| crystal | space group | functional | result |
|---|---|---|---|
| Ba₂AlTiTe₅ | Cmc2₁, No. 36 | r2SCAN+rVV10 | mean Bader charge (Ba) 1.40 e; mean Bader charge (Al) 1.98 e; mean Bader charge (Ti) 1.46 e; mean Bader charge (Te) -1.25 e |
| Cs₃Li₂F₆ | I4/mmm, No. 139 | DFT-r2SCAN | mean Bader charge (Cs) 0.91 e; mean Bader charge (Li) 0.92 e; mean Bader charge (F) -0.76 e |
| Pt₅CuSi | P4/mmm, No. 123 | DFT-r2SCAN | mean Bader charge (Pt) -0.44 e; mean Bader charge (Cu) 0.52 e; mean Bader charge (Si) 1.70 e |
| Sr₃TeS₂ | Immm, No. 71 | r2SCAN+rVV10 | mean Bader charge (Sr) 1.51 e; mean Bader charge (Te) -1.45 e; mean Bader charge (S) -1.54 e |
| Sc₆Pt₅Al | P2/m, No. 10 | DFT-r2SCAN | mean Bader charge (Sc) 1.63 e; mean Bader charge (Pt) -1.94 e; mean Bader charge (Al) -0.11 e |
| C₁₈H₁₂CuKN₂O₂ | P1̄, No. 2 | r2SCAN+rVV10 | mean Bader charge (K) 0.87 e; mean Bader charge (Cu) 0.76 e; mean Bader charge (C) 0.17 e; mean Bader charge (O) -1.28 e; mean Bader charge (N) -1.32 e; mean Bader charge (H) 0.05 e |
| Ti₉ZnAl₂ | P4/mmm, No. 123 | DFT-r2SCAN | mean Bader charge (Ti) 0.48 e; mean Bader charge (Zn) -1.56 e; mean Bader charge (Al) -1.37 e |
| Pd₅Pt₄Ge₄ | I4/m, No. 87 | DFT-r2SCAN | mean Bader charge (Pd) -0.12 e; mean Bader charge (Pt) -0.46 e; mean Bader charge (Ge) 0.61 e |
| La₆AsP₂S₃ | C2/m, No. 12 | r2SCAN+rVV10 | mean Bader charge (La) 1.65 e; mean Bader charge (As) -1.75 e; mean Bader charge (P) -1.83 e; mean Bader charge (S) -1.49 e |
| C₁₄H₁₂N₂O₆Zn | C2/c, No. 15 | r2SCAN+rVV10 | mean Bader charge (N) -0.50 e; mean Bader charge (H) 0.28 e; mean Bader charge (Zn) 1.41 e; mean Bader charge (C) 0.28 e; mean Bader charge (O) -1.27 e |
| BaNiGa | P2₁/c, No. 14 | DFT-r2SCAN | mean Bader charge (Ba) 1.17 e; mean Bader charge (Ni) -0.72 e; mean Bader charge (Ga) -0.45 e |
| FeCo₂Pt₃ | Cmmm, No. 65 | DFT-r2SCAN | mean Bader charge (Fe) 0.87 e; mean Bader charge (Co) 0.55 e; mean Bader charge (Pt) -0.66 e |
| C₁₉H₁₈O | Cc, No. 9 | r2SCAN+rVV10 | mean Bader charge (C) 0.01 e; mean Bader charge (H) 0.05 e; mean Bader charge (O) -1.20 e |
| Li2O2 | R3m | DFT-r2SCAN | mean Bader charge (Li) 0.89 e; mean Bader charge (O) -0.89 e |
| LiCuInF₆ | P4₂nm, No. 102 | r2SCAN+U | mean Bader charge (Li) 0.92 e; mean Bader charge (Cu) 1.48 e; mean Bader charge (In) 2.21 e; mean Bader charge (F) -0.77 e |
| Cs₂CaI₃Br | Immm, No. 71 | r2SCAN+rVV10 | mean Bader charge (Cs) 0.84 e; mean Bader charge (Ca) 1.52 e; mean Bader charge (I) -0.80 e; mean Bader charge (Br) -0.82 e |
| Ta5RhPt4 | P4/mmm | DFT-r2SCAN | mean Bader charge (Ta) 1.15 e; mean Bader charge (Rh) -1.06 e; mean Bader charge (Pt) -1.17 e |
| Ca₆N₃HBr₂ | P3̄m1, No. 164 | DFT-r2SCAN | mean Bader charge (Ca) 1.43 e; mean Bader charge (N) -2.03 e; mean Bader charge (H) -0.82 e; mean Bader charge (Br) -0.84 e |
| KBa₂InI₆ | R3, No. 146 | r2SCAN+rVV10 | mean Bader charge (K) 0.83 e; mean Bader charge (Ba) 1.52 e; mean Bader charge (In) 0.65 e; mean Bader charge (I) -0.75 e |
| PtSn₂Bi₂Se₂ | C2/m, No. 12 | r2SCAN+rVV10 | mean Bader charge (Pt) -1.11 e; mean Bader charge (Sn) 0.61 e; mean Bader charge (Bi) 0.69 e; mean Bader charge (Se) -0.75 e |
| AuGaSn | F-43m | DFT-r2SCAN | mean Bader charge (Au) -1.05 e; mean Bader charge (Ga) 0.43 e; mean Bader charge (Sn) 0.62 e |
| Cr6Rh5Ir | Immm | DFT-r2SCAN | mean Bader charge (Cr) 0.83 e; mean Bader charge (Rh) -0.78 e; mean Bader charge (Ir) -1.11 e |
| La₅Al₃ | I4/mcm, No. 140 | DFT-r2SCAN | mean Bader charge (La) 0.90 e; mean Bader charge (Al) -1.50 e |
| BaCeTcN₄ | P2₁/m, No. 11 | DFT-r2SCAN | mean Bader charge (Ba) 1.52 e; mean Bader charge (Ce) 1.95 e; mean Bader charge (Tc) 1.87 e; mean Bader charge (N) -1.34 e |